InGaZnO₄ with an amorphous structure, O atom (bonded to 2 In and 2 Zn; 2.63 Å from the defect) at an O vacancy holding one H (charge -1; as H on metal; the missing O was bonded to 3 In and 1 Zn; nearest metals Zn at 1.6 Å, In at 1.9 Å, In at 2.4 Å, In at 2.4 Å and Ga at 3.5 Å) by DFT (r2SCAN) (remark: not checked against measurements; a learned potential made the glass; metals trap two of the electrons, and in HSE06 such forms are almost never as stable as charge +1; without the cell's charged background, about 0.2 eV higher per unit of positive charge; with the core hole its sign may differ) -> initial-state chemical shift of the O 1s binding energy from its mean in the defect-free film 0.44 eV, defect-induced initial-state shift in the O 1s binding energy of the same atom 0.14 eV